DFT results

Q: What does DFT-PBE give for WMoPb2O8 (No. 82)?
A: The electron band mass is 1.10 m_e.

Q: What does DFT-PBE give for Ga4In2P3As3 (No. 8) (remark: doubtful: the gap is so narrow that the bands may be inverted)?
A: The electron band mass is 0.03 m_e.